Computed values

compound & space group & system & method & result \\
\hline
hexagonal CaAuSb & P63mc, #186 & +2.4% axial strain along [1-100] at fixed cross-section & PET-OMat-S (machine-learned potential) & strain energy per atom 4.905 meV per atom; stress along the uniaxial loading direction (positive for tension) 2.509 GPa \\
cubic TaPtAl & F-43m, #216 & - & PBEsol & formation energy from the elements -0.65 eV atom⁻¹ \\
tetragonal ScHfV2P2 & I4mm, #107 & - & r2SCAN & average DOS within approximately ±0.2 eV of the Fermi level 0.374 states/eV per atom \\
tetragonal BaPtGa3 & I4mm, #107 & - & SevenNet-l3i5 (machine-learned potential) & polycrystalline shear modulus in the Voigt-Reuss-Hill approximation 15.65 GPa; VRH Young's modulus 42.94 GPa; c11 72.67 GPa; c12 34.86 GPa; c13 51.59 GPa; c33 97.39 GPa \\